First-principles data

| compound | space group | method | ΔE (vs. Ia$\bar{3}$ phase) [meV/atom] |
|---|---|---|---|
| In$_{2}$O$_{3}$ | P$\bar{3}$m1 | r²SCAN | 169.5 |